At the PBEsol+DMFT level, Nb3CrC4 [Pm-3m] (+2% biaxial strain in the (001) plane) shows a largest persistent d-electron local moment in the paramagnet of 1.898 μ_B and a largest instantaneous d-electron local moment of 2.579 μ_B.
At the DFT-r2SCAN level, Ta8MnMo [P-1] shows a volume of 17.0 A^3/atom.